First-principles data

PtCoFe2 (space group No. 63)
functional: r²SCAN
remark: doubtful: it includes the strain energy of another functional's geometry
formation enthalpy: -0.16 eV per atom

SnInAu (space group No. 8)
functional: GGA-PBEsol
DOS within ~0.2 eV of EF: 0.329 states/eV per atom

Na2H3 (space group No. 167)
functional: PET-MAD-S 1.6 (machine-learned potential)
average volume per atom: 13.0 Å3/atom

SbGaSe2Te (space group No. 8), +2% biaxial strain in the (100) plane
functional: PBE+D3
remark: doubtful
DOS within ~0.2 eV of EF: 0.157 states/eV per atom

ZrEuO2Cl2 (space group No. 99)
functional: GGA-PBEsol
formation enthalpy: -2.82 eV per atom

VLaO3 (space group No. 221), at 2 GPa
functional: HSE
net spin moment: 0.40 μB/atom

HfTe2 (space group No. 164), -1% biaxial strain in the (0001) plane
functional: rev-vdW-DF2
average volume per atom: 30.7 Å3/atom

SnTiSSe3, nanosheet, -1% uniaxial strain along a shortest lattice vector
functional: PET-OMAD-S (machine-learned potential)
lowest optical phonon frequency at Γ (imaginary shown as negative): 51.03 1/cm